crystal, symmetry, theory, result
F4 Ge1 In2, #139, DFT (LDA), lowest optical phonon frequency at Γ (imaginary shown as negative) -52.16 cm-1
B4 Fe6 Mn1 Pd1, #38, HISS, DOS within ~0.4 eV of EF 0.233 states/eV per atom; spin polarization near the Fermi level 2.35 %; largest atomic spin magnetic moment 3.656 μ_B; mixing energy relative to Fe3MnB2 and Fe3PdB2 in the Fmm2 structure -20.12 meV atom⁻¹